Simulation summary

[HSE] w-AlN, substitutional Cl on the N site, global-minimum configuration found for each charge state (remark: not checked against measurements): relaxation volume (charge +1, Fermi level at the valence band top) = 13.9 Å³, relaxation volume (charge +1, Fermi level at the conduction band bottom) = 20.9 Å³, slope of the formation energy with tensile biaxial strain in the (001) plane (charge +1, Fermi level at the valence band top) = -158 meV/%, slope of the formation energy with tensile strain under uniaxial stress along [100] (charge +1, Fermi level at the valence band top, minimum over orientations) = -63 meV/%, slope of the formation energy with tensile strain under uniaxial stress along [100] (charge +1, Fermi level at the valence band top, maximum over orientations) = -43 meV/%
[r²SCAN+rVV10] single Hf atom on freestanding 1H-phase WS2 monolayer with two S vacancies on opposite faces at nearest sites, at its final position after adsorption (remark: this method missed its lab check): distance from the sheet's mid-plane = 1.99 Å
[optB88-vdW//rev-vdW-DF2] reaction NbH3Cp2(g) + 2 SiH4(g) → NbSi2(s) + 5 C2H2(g) + 11/2 H2(g) (remark: this method missed its lab check, putting depositions too far uphill): electronic reaction energy = 9.76 eV, reaction free energy with each gas at 1 bar (200 °C) = 4.00 eV, reaction free energy with each gas at 1 bar (300 °C) = 2.93 eV, reaction free energy with each gas at 1 bar (400 °C) = 1.84 eV
[r²SCAN with semicore states] amorphous In-Ga-Zn oxide (In:Ga:Zn = 2:1:1), In atom (bonded to 5 O at 2.05 to 2.22 Å), defect-free, quenched sample 7 (remark: such values missed their lab check, which had only other elements; a learned potential made the glass): quadrupole coupling C_Q of ¹¹⁵In = -178 MHz
[GGA-PBEsol] 4-atom Sb nucleus on a Ru(0001) substrate, without surface reaction (remark: the same calculation in r2SCAN+rVV10 missed its lab check; a larger cell may hold a lower, longer shape): energy of the heaped or upright form less the flat-lying form = 3.23 eV
[r²SCAN] Sc-substituted wurtzite GaN (25% cation-site substitution), (0001) film, biaxial strain ε = 0%, one quasi-random cation arrangement in a Ga36Sc12N48 cell (remark: the same calculation in HSE06 missed its lab check): calculated band gap (counting any defect levels) = 2.83 eV
[RPBE//rev-vdW-DF2] decomposition HCN* → CH* + N* over Si-terminated IrSi(011), indexed with b < a < c (remark: a much lower path may exist): activation barrier from the adsorbed reactant = 2.45 eV, energy of the transition state relative to the gas-phase reactant = 1.77 eV
[r²SCAN+rVV10] initially bare amorphous InGaZnO4 slab with 6.0 O/nm² removed and 2 Cl added in place of each, 1.16 nm² slab cell (remark: a rebuilt layer, which a real surface needn't reach; one patch of a glass that a learned potential made): mean Bader charge before the modification (lifted surface In bonded to 4 Cl of the added atoms) = 1.84 e, mean Bader charge after the modification (lifted surface In bonded to 4 Cl of the added atoms) = 1.67 e
[r²SCAN] an O vacancy holding one H in amorphous In-Ga-Zn oxide (In:Ga:Zn = 1:3:2), charge -1, with H bonded to Ga at 1.55 Å, and 2.48 Å from the nearest O (remark: a learned potential made the glass; this method's wavenumbers just missed their lab check): highest harmonic wavenumber of H = 1915 cm-1, Bader charge of H = -0.40 e
[transition-state theory on optB88-vdW//r²SCAN+rVV10] pristine Mo(110), reaction SiMe2(nBu)(NMe2) → SiMe2(nBu)* + NMe2* (SiMe2(nBu)(NMe2) = butyl(dimethylamino)dimethylsilane), lateral cell area 1.12 nm², under 10 Pa of gas (remark: r2SCAN+rVV10 missed its lab check on sticking probabilities; crowded by its periodic images; the product can fall back, so it assumes a further step that takes 1 s; with estimated vibrations): log10 of the net rate per site in s⁻¹, ignoring competing reactions (150 °C) = 4.1, log10 of the net rate per site in s⁻¹, ignoring competing reactions (250 °C) = 3.4, log10 of the net rate per site in s⁻¹, ignoring competing reactions (350 °C) = 0.2, log10 of the net rate per site in s⁻¹, ignoring competing reactions (450 °C) = -2.1
[RPBE on r²SCAN geometries] WC in P-6m2, substitutional Mg on the W site (remark: not checked against measurements; may not be converged with the cell's size): solution energy (against bulk Mg and bulk W) = 3.94 eV
[PBE0-D3(BJ)//ωB97X-D3(BJ)] the gas-phase dissociative electron attachment e⁻ + NsBu2 → CH3CHNCH(CH3)CH2CH3 + C2H5⁻, parent molecule: di-sec-butylaminyl radical (remark: not checked against measurements): thermochemical threshold energy at 0 K = 1.22 eV
[r²SCAN+rVV10] SiF4(ads) on clean W(110), 0.88 intact molecules per nm² (remark: partly dissociated, with a bond stretched by over 18%; at best metastable, as a reacted form is lower in r2SCAN+rVV10): net Bader charge on the adsorbate = -1.16 e, work function change on adsorption = 0.42 eV
[HSE06-D3(BJ)//r²SCAN+rVV10] clean GaN(10-10), etch step *GaCl + HCl(g) → *GaCl-Cl + H (on 1 N) (HCl splitting its H-Cl bond; once the site has reacted with 1 HCl), A_cell = 0.99 nm² (remark: not checked against measurements): adsorption energy before reaction (negative if bound) = -0.79 eV
[rev-vdW-DF2] Al-terminated NiAl(100) with an adlayer of C atoms, slab cell with a surface area of 1.0 nm² (remark: the surface itself rearranges; at best metastable in rev-vdW-DF2): work function (10.0 per nm²) = 4.29 eV, mean Bader charge per adsorbate (10.0 per nm²) = -2.54 e
[r²SCAN with HSE06 band edges] α-Al2O3 in R-3c, substitutional Fe on the Al site (remark: less sure for a partly filled d or f shell; the host's gap may be too narrow; this method missed its lab check): transition level above valence band (-1/-2) = 7.46 eV, transition level below conduction band (-1/-2) = 0.65 eV
[ωB97M-V//ωB97X-D3(BJ)] the gas-phase dissociative ionization e⁻ + c-C4H6F2 → C4H5F2⁺ (SMILES FC1(F)[CH]CC1) (rearranged) + H + 2 e⁻, parent molecule: 1,1-difluorocyclobutane: thermochemical threshold energy at 0 K = 11.34 eV
[r²SCAN with HSE06 band edges] Ta3N5 in Cmcm, Fe on Ta's site, on the 4c site with 6 N neighbours at a mean 2.08 Å (remark: such peaks were too low in GaN; this method missed its lab check on levels): emission peak if radiative (electron capture at charge -1) = 0.75 eV
[r²SCAN+rVV10] amorphous SiO2 with 4.1×10¹⁴ OH/cm², reaction O-H* + O-ZnMe* → (O)2Zn* + CH4 (later ligand exchange; following O-H* + ZnMe2 → O-ZnMe* + CH4; the grafted Zn is bonded to one O of the surface), in-plane supercell area 1.45 nm² (remark: one patch of a glass that a learned potential made): zero-point correction to the activation barrier = -0.12 eV
[r²SCAN+rVV10] free-standing (110) slab of monoclinic (P21/c) ZrO2 with 8 cation layers, exchange of one O for 2 F on both faces, 2 per face per 39 Å² cell (remark: not checked against measurements): change from the bulk in the spacing between cation layers 1 and 2 (counted from the surface, mean of both faces) = 3.9 %, change from the bulk in the spacing between cation layers 2 and 3 (counted from the surface, mean of both faces) = -2.3 %, change from the bulk in the spacing between cation layers 3 and 4 (counted from the surface, mean of both faces) = 2.1 %, change from the bulk in the spacing between cation layers 4 and 5 (counted from the surface, mean of both faces) = -1.1 %
[PBE0-D3(BJ)//ωB97X-D3(BJ)] the gas-phase dissociation SnCl3(OtBu) → SnCl3 + OtBu (remark: not checked against measurements): bond dissociation energy at 0 K = 2.99 eV
[PBE0-D3(BJ)//ωB97X-D3(BJ)] gas-phase dissociative ionization e⁻ + GeMeI3 → GeMeI2 + I⁺ + 2 e⁻ (remark: not checked against measurements): thermochemical threshold energy at 0 K = 12.97 eV
[ωB97M-V/SMD//B3LYP-D4] the aqueous cleavage of the Al-N bond of Al(OH)2(H2O)-NHAl(OH)2(H2O) (a cluster model of AlN) by HO2⁻ (keeping its O-O bond), 3 further explicit waters, etchant at 1 mol/L, a path on which the metal first binds the new group (remark: this method missed its lab check; the change with temperature is unreliable; the metal has fewer neighbors than in many solids, so may react far more easily than its film; the metal may hold too few waters; ωB97M-V's barriers on metals are below measured ones; forms with a further bridge, which can be much lower, were left out): Gibbs energy barrier at 80 °C (largest rise from the reactants or any minimum reached first) = 65.9 kJ/mol, log10 of the Eyring rate per bond in s⁻¹ (80 °C, 1 mol/L of etchant) = 3.1
[binary-encounter-Bethe (BEB) theory on Hartree-Fock orbitals with an ωB97M-V threshold] gaseous WCp2H, name: bis(cyclopentadienyl)hydridotungsten (remark: not checked against measurements; Hartree-Fock's electronic state may differ from DFT's): electron-impact ionization rate coefficient (Maxwellian electrons, kT = 2 eV) = 2.1e-15 m³/s, electron-impact ionization rate coefficient (Maxwellian electrons, kT = 3 eV) = 1.1e-14 m³/s, electron-impact ionization rate coefficient (Maxwellian electrons, kT = 5 eV) = 5.2e-14 m³/s, electron-impact ionization rate coefficient (Maxwellian electrons, kT = 10 eV) = 2.2e-13 m³/s
[harmonic transition-state theory on RPBE//rev-vdW-DF2] Ti(CH3)2* + H* → Ti(CH3)* + CH4* on the Si-terminated C49-TiSi2(021) surface (lattice parameters a < c < b) (remark: a bond is so stretched that an adsorbate may be little more than its pieces; the barrier may be far too high, as the path may not begin at the reactant's lowest pose; the path may not begin at the reactant's pose): log10 of the forward rate constant in s⁻¹ (200 °C, per site at unit coverages) = 2.5, log10 of the forward rate constant in s⁻¹ (300 °C, per site at unit coverages) = 4.5, log10 of the forward rate constant in s⁻¹ (400 °C, per site at unit coverages) = 5.9
[r²SCAN+rVV10] Ag_4 on unpassivated Si(100) p(2×2) (buckled-dimer reconstruction), lowest in energy among the heaped or upright isomers (remark: may include a change of the surface itself): shortest Ag-Ag distance within the cluster = 2.67 Å, shortest distance to a surface Si atom = 2.42 Å, net Bader charge on the cluster = -0.05 e, net Hirshfeld spin moment on the cluster = 0.0 μB, adhesion energy against the free cluster frozen in this shape (positive if bound) = 6.51 eV
[CCSD(T)//PBE0-D3(BJ)] gas-phase reaction Se(SH)2 → Se(SH) + SH (remark: not checked against measurements): bond dissociation enthalpy at 298 K = 209.5 kJ/mol
[scalar-relativistic ωB97M-V] Se + Sr system (two neutral atoms in free space), lowest state found, referenced to the free atoms (remark: not checked against measurements): interaction energy (1.3 Å apart) = 52.44 eV, interaction energy (1.4 Å apart) = 35.74 eV, interaction energy (1.5 Å apart) = 24.75 eV, interaction energy (1.6 Å apart) = 16.78 eV, interaction energy (1.8 Å apart) = 6.483 eV, interaction energy (2 Å apart) = 0.994 eV
[r²SCAN+rVV10] β-Si3N4(0001) with 6.0 NH2/nm² and 6.0 NH/nm², gain peak (mostly the symmetric N-H stretch of weakly hydrogen-bonded NH2 bonded to Si; the higher in wavenumber of 2 such) in the infrared difference spectrum (after less before, reacting groups only, field normal to the surface, 20 cm-1 line width) of the step N-H* + MoCl5 → N-MoCl4* + HCl, 1.5 nm² per periodic cell (remark: not checked against measurements; the product may have lower forms): infrared intensity gained (per cell, as that of one line of the same height) = 22 km/mol
[CCSD(T)//PBE0-D3(BJ)] gas-phase reaction Al(CH3CH2CH2CH2)(CH3)2 → AlH(CH3)2 + CH3CH2CHCH2 (remark: the same calculation in ωB97M-V missed its lab check on main-group barriers): activation enthalpy at 298 K (one step) = 121.3 kJ/mol
[HISS] beta-Ga2O3, Ga self-interstitial, total magnetic moment 0 μB for q = +3 and 1 μB for q = +2 (remark: one charge is never the lowest (negative U)): mass-weighted displacement ΔQ between the charge states (+3/+2) = 3.15 amu^½ Å, largest displacement of an atom between the charge states (+3/+2) = 0.21 Å
[r²SCAN+rVV10//rev-vdW-DF2] AlH2(CH3) adsorbed on the (110) facet of Al3Ta with Al as the terminating layer (remark: the same calculation in rev-vdW-DF2 missed its lab check): adsorption energy (negative if bound) = -2.46 eV, formation energy (against Al(s), CH4(g) and H2(g)) = -0.71 eV